Task: estimate the DD-r²SCAN result for Te on As's site next to a vacancy of In in CuAu-I ordered InGaAs2 (space group P-4m2) (an ordered alloy, in its lowest form at each charge) (remark: not checked against measurements).
Answer: relaxation volume in charge state -1 with the Fermi level at the valence band maximum -15.2 Å3, V_rel (q = -1, E_F = CBM) -31.2 Å3, sensitivity of the defect formation energy to biaxial tensile strain in the (001) plane, charge state -1, electron chemical potential at the VBM 162 meV/%, min. dE_f/dε over orientations (uniaxial stress ∥ [100], tetragonal cell, tensile ε > 0, q = -1, E_F = E_VBM) 45 meV/% and formation energy change per unit tensile strain under uniaxial stress along [100] (tetragonal axes), highest value over orientations, q = -1, E_F at the valence band maximum 114 meV/%

Q: What does DFT-PBEsol give for N in an interstitial position (N_{i}) in anatase O2Ti (in the lowest-lying minimum on its diffusion path) (remark: not checked against measurements)?
A: The relaxation volume in charge state -1 with the Fermi level at the valence band maximum is 3.0 Å3 and the V_rel (q = -1, E_F = CBM) is 4.2 Å3.

Task: estimate the DFT-HSE06 result for a Mg–vacancy defect pair (Mg_{Ga}–V_{P}) in zinc-blende GaP (ground-state configuration in each charge state) (remark: not checked against measurements).
Answer: V_rel (q = 0) -6.4 Å3, lowest (most negative or least positive) strain derivative of the formation energy among defect orientations, (001) biaxial tension, q = 0 33 meV/%, max. slope of formation energy vs. (001) biaxial tensile strain across orientational variants of the defect, charge 0 55 meV/%, dE_f/dε for uniaxial stress ∥ [110] (ε > 0 in tension, q = 0, min. over orientations) 1 meV/% and highest slope of formation energy vs. tensile strain among defect orientations, uniaxial stress along [110], charge 0 43 meV/%

Q: What does DFT-r2SCAN give for a B–vacancy defect pair (B_{Si}–V_{N}) in sinoite (N2OSi2) (ground-state configuration in each charge state) (remark: the pair may not be bound; not checked against measurements)?
A: The relaxation volume in charge state -2 with the Fermi level at the valence band maximum is 5.0 Å3, the V_rel (q = -2, E_F = CBM) is -16.3 Å3, the sensitivity of the defect formation energy to biaxial tensile strain in the (001) plane, charge state -2, electron chemical potential at the VBM is -35 meV/% and the formation energy change per unit tensile strain under [100] uniaxial stress, q = -2, E_F at the valence band maximum is -60 meV/%.

Task: estimate the DD-r²SCAN result for a Mn–vacancy defect pair (Mn_{Ga}–V_{N}) in wurtzite GaN (ground-state configuration in each charge state) (remark: not checked against measurements).
Answer: relaxation volume in charge state +1 with the Fermi level at the valence band maximum -0.7 Å3, V_rel (q = +1, E_F = CBM) 5.3 Å3, sensitivity of the defect formation energy to biaxial tensile strain in the (001) plane, charge state +1, electron chemical potential at the VBM -91 meV/%, strain sensitivity of the defect formation energy under [100] uniaxial tensile stress, signed minimum over orientations (q = +1, Fermi level at VBM) -38 meV/% and maximum strain derivative of the defect formation energy over orientations, uniaxial tension along [100], charge state +1, Fermi level at the VBM -27 meV/%

Task: estimate the DFT-HSE06 result for a S–N defect pair (S_{C}–N_{i}) in 4H-CSi (ground-state configuration in each charge state) (remark: not checked against measurements).
Answer: relaxation volume in charge state -1 with the Fermi level at the valence band maximum 20.7 Å3, V_rel (q = -1, E_F = CBM) 20.3 Å3, sensitivity of the defect formation energy to biaxial tensile strain in the (001) plane, charge state -1, electron chemical potential at the VBM -470 meV/%, strain sensitivity of the defect formation energy under [100] uniaxial tensile stress, signed minimum over orientations (q = -1, Fermi level at VBM) -194 meV/% and maximum strain derivative of the defect formation energy over orientations, uniaxial tension along [100], charge state -1, Fermi level at the VBM -170 meV/%

Task: estimate the DFT-HSE06 result for a F–vacancy defect pair (F_{O}–V_{O}) in cubic O3Y2 (in the lowest-lying minimum on its diffusion path) (remark: the pair may not be bound; a rival form or path lies close; not checked against measurements).
Answer: relaxation volume in charge state +3 with the Fermi level at the valence band maximum 5.3 Å3 and V_rel (q = +3, E_F = CBM) 19.2 Å3

Q: What does DFT-HSE06 give for a Pt dopant on a Zn site (Pt_{Zn}) in wurtzite OZn (ground-state configuration in each charge state) (remark: the spin is unsure; not checked against measurements)?
A: The V_rel (q = 0) is 8.8 Å3, the strain derivative of the formation energy in charge state 0 under tensile biaxial strain in the (001) plane is -204 meV/%, the dE_f/dε for uniaxial stress ∥ [100] (ε > 0 in tension, q = 0, min. over orientations) is -108 meV/% and the highest slope of formation energy vs. tensile strain among defect orientations, uniaxial stress along [100], charge 0 is -32 meV/%.

Task: estimate the DD-r²SCAN result for a Sr–Ta defect pair (Sr_{Hf}–Ta_{Hf}) in ferroelectric orthorhombic HfO2 (ground-state configuration in each charge state) (remark: not checked against measurements).
Answer: relaxation volume in charge state -2 with the Fermi level at the valence band maximum 13.7 Å3 and V_rel (q = -2, E_F = CBM) 10.0 Å3

Task: estimate the DD-r²SCAN result for an Os dopant on a Ga site (Os_{Ga}) in zinc-blende AsGa (ground-state configuration in each charge state) (remark: the spin is unsure).
Answer: relaxation volume in charge state -1 with the Fermi level at the valence band maximum -0.9 Å3, V_rel (q = -1, E_F = CBM) -19.1 Å3, sensitivity of the defect formation energy to biaxial tensile strain in the (001) plane, charge state -1, electron chemical potential at the VBM 5 meV/%, strain sensitivity of the defect formation energy under [110] uniaxial tensile stress, signed minimum over orientations (q = -1, Fermi level at VBM) -18 meV/% and maximum strain derivative of the defect formation energy over orientations, uniaxial tension along [110], charge state -1, Fermi level at the VBM 22 meV/%

Q: What does DFT-r2SCAN give for a Pt–Te defect pair (Pt_{Si}–Te_{Si}) in diamond cubic Si (space group Fd-3m) (ground-state configuration in each charge state)?
A: The relaxation volume in charge state +2 with the Fermi level at the valence band maximum is 12.0 Å3, the V_rel (q = +2, E_F = CBM) is 6.3 Å3, the sensitivity of the defect formation energy to biaxial tensile strain in the (001) plane, charge state +2, electron chemical potential at the VBM is -92 meV/%, the strain sensitivity of the defect formation energy under [110] uniaxial tensile stress, signed minimum over orientations (q = +2, Fermi level at VBM) is -101 meV/% and the maximum strain derivative of the defect formation energy over orientations, uniaxial tension along [110], charge state +2, Fermi level at the VBM is 15 meV/%.

Q: What does RPBE give for a Ni dopant on a Ta site (Ni_{Ta}) in rock-salt CTa (remark: not checked against measurements)?
A: The relaxation volume is -0.2 Å3, the strain derivative of the formation energy under tensile biaxial strain in the (001) plane is 5 meV/% and the slope of defect formation energy vs. axial tensile strain, uniaxial stress in the [100] direction is 2 meV/%.

Task: estimate the DFT-HSE06 result for S on N's site next to interstitial N in wurtzite AlN (space group P63mc) (in its lowest form at each charge) (remark: not checked against measurements).
Answer: V_rel (q = 0) 18.7 Å3, strain derivative of the formation energy in charge state 0 under tensile biaxial strain in the (001) plane -413 meV/%, dE_f/dε for uniaxial stress ∥ [100] (ε > 0 in tension, q = 0, min. over orientations) -180 meV/% and highest slope of formation energy vs. tensile strain among defect orientations, uniaxial stress along [100], charge 0 -79 meV/%

Task: estimate the DFT-HSE06 result for N on Te's site next to a vacancy of Te in ZnTe (space group F-43m) (in its lowest form at each charge) (remark: not checked against measurements).
Answer: relaxation volume in charge state +1 with the Fermi level at the valence band maximum -22.7 Å3, V_rel (q = +1, E_F = CBM) -5.1 Å3, minimum dE_f/dε over defect orientations for biaxial tensile strain in the (001) plane, q = +1, E_F at the VBM 30 meV/%, maximum dE_f/dε over defect orientations for biaxial tensile strain in the (001) plane, q = +1, E_F at the VBM 79 meV/%, strain sensitivity of the defect formation energy under [110] uniaxial tensile stress, signed minimum over orientations (q = +1, Fermi level at VBM) -6 meV/% and maximum strain derivative of the defect formation energy over orientations, uniaxial tension along [110], charge state +1, Fermi level at the VBM 43 meV/%

Q: What does DFT-r2SCAN give for interstitial O in NiSi (space group Pnma) (another low site, O next to 3 Si, host Ni displaced off the lattice sites, 1.17 Å from the nearest ideal Ni site) (remark: rough, from a coarse k-mesh)?
A: The relaxation volume is 10.9 Å3.

Q: What does DFT-HSE06 give for Be on In's site next to Sn on In's site in zinc-blende InP (space group F-43m) (in its lowest form at each charge)?
A: The V_rel (q = 0) is -25.1 Å3, the lowest (most negative or least positive) strain derivative of the formation energy among defect orientations, (001) biaxial tension, q = 0 is 99 meV/%, the max. slope of formation energy vs. (001) biaxial tensile strain across orientational variants of the defect, charge 0 is 105 meV/%, the dE_f/dε for uniaxial stress ∥ [110] (ε > 0 in tension, q = 0, min. over orientations) is 48 meV/% and the highest slope of formation energy vs. tensile strain among defect orientations, uniaxial stress along [110], charge 0 is 52 meV/%.